compound, case, functional, largest C–Mo–N bond angle [°]
gaseous Mo(CO)4(py)⁺, "doublet, cation of: tetracarbonyl(pyridine)molybdenum", ωB97X-D3(BJ), 172